DFT results

crystal  space group  case  functional  remark  result  experiment
(100) tetragonal SrPdAgSi2 surface  I-4m2  t_film = 4.3 Å  PET-OMat-S (machine-learned potential)  -  surface energy σ 0.8 J/m²  -
cubic YbHg  Pm-3m  neutral Yb on the Hg site (Yb_Hg), 32-atom cell, Yb-rich growth conditions  optPBE-vdW  doubtful: it includes the strain energy of another functional's geometry  ΔEf 0.3 eV  -
triclinic MgMnIn4Se5S3  P1  -  SCAN+rVV10  doubtful: it includes the strain energy of another functional's geometry  ΔEf -0.8 eV atom⁻¹  -
demicheleite-(Cl) (bismuth sulfide chloride)  -  -  r2SCAN+D4  -  calculated largest Eg near the Fermi energy 2.116 eV; calculated electronic gap between occupied and empty levels 2.116 eV  band gap = 1.89 eV (SbSI type)
triclinic ordered Sn0.5Ge0.4375Si0.0625  P1  -  LDA  doubtful  DOS within ~0.4 eV of EF 0.103 states/eV per atom  -
(100) monoclinic Sr2In2O5 surface  C2/m  t_film = 19.2 Å  HSEsol  -  ionization potential 4.7 eV  -
monoclinic Mg2HgZnSe4  Cm  -  evGW0@PBEsol  -  calculated VBM–CBM gap 1.3 eV  -
corundum-type indium(III) oxide  R-3c  substitutional Ir on the In site (Ir_In), on 1 of 12 sublattice sites  AM05  -  total magnetic moment per cell 0.067 μB; maximum site-projected spin moment 0.048 μB  -